Simulation summary

1. MgCd2ZnTe4 in I-4, (103) surface: r2SCAN+rVV10 γ_surf 0.55 J m⁻²
2. CaCu7P8N16 in I-4, (101) surface: r2SCAN meta-GGA γ_surf 0.59 J m⁻²
3. Y12Bi3SbO28 in C2/m, (30-1) surface: r2SCAN meta-GGA (remark: perhaps lowered by a distortion) γ_surf 1.07 J m⁻²
4. Nb2MnFe3 in P6_3/mmc, (11-20) surface: r2SCAN meta-GGA γ_surf 2.62 J m⁻²
5. SrMn2As2 in I4/mmm, (103) surface: r2SCAN meta-GGA γ_surf 0.64 J m⁻²
6. Ta2Au in P42/mnm, (210) surface: r2SCAN meta-GGA γ_surf 2.45 J m⁻²
7. LiNb2O5 in Cmcm, (001) surface: r2SCAN meta-GGA γ_surf 0.83 J m⁻²
8. Sr2PbN2 in P42/mbc, (001) surface: r2SCAN meta-GGA γ_surf 0.42 J m⁻²